Computed values

Compound; Space group; Functional; Formation enthalpy [eV atom⁻¹]
HfSi5Ge6; P-4m2; PET-OMAD-S (machine-learned potential); 0.1
vanadium cobalt silicide (VCo2Si6); P-3m1; MACE-MPA-0 (machine-learned potential); -0.3